Computed values

## LaTe3, Se incorporated on the Te sublattice (5-fold site) in a sheet, sublattice concentration 1/24
PBE results
density of states within about 0.4 eV of the Fermi level: 0.256 states/eV per atom

## NaTl-type LiZn
LDA results
density of states within about 0.4 eV of the Fermi level: 0.312 states/eV per atom

## ordered Sn0.5Ge0.5Se2 (P-3m1, trigonal)
LDA results
density of states within about 0.4 eV of the Fermi level: 0.284 states/eV per atom

## AuBeSb (Cmc2_1, orthorhombic), neutral Be on the Au site, 24 atoms/cell
revPBE results
density of states within about 0.4 eV of the Fermi level: 0.195 states/eV per atom

## Ta5Si3 (Fmmm)
LDA results
density of states within about 0.4 eV of the Fermi level: 0.355 states/eV per atom

## TiV2W3N6 (Imm2, orthorhombic)
LAK results
density of states within about 0.4 eV of the Fermi level: 0.357 states/eV per atom

## PtPdSi (F-43m, cubic), neutral Pd on the Pt site, 24 atoms/cell
r²SCAN results
remark: doubtful
density of states within about 0.4 eV of the Fermi level: 0.368 states/eV per atom

## TaWMoP3 (Amm2, orthorhombic), neutral W on the Ta site, 30 atoms/cell
LDA results
density of states within about 0.4 eV of the Fermi level: 0.407 states/eV per atom

## PtPdSi2 (P2_1/m, monoclinic), neutral Pd vacancy, 32 atoms/cell
SCAN results
density of states within about 0.4 eV of the Fermi level: 0.244 states/eV per atom

## orthorhombic RuB2, neutral B self-interstitial, 24 atoms/cell
PBEsol results
density of states within about 0.4 eV of the Fermi level: 0.277 states/eV per atom

## face-centered cubic Ru, substitutional Zn dopant, sublattice concentration 1/27
r²SCAN results
density of states within about 0.4 eV of the Fermi level: 0.970 states/eV per atom

## Nb2WMoS8 (P3m1, trigonal), Ta incorporated on the Nb sublattice (site 1 of 2), with 16.7% tantalum
GFN1-xTB (tight binding) results
density of states within about 0.4 eV of the Fermi level: 0.468 states/eV per atom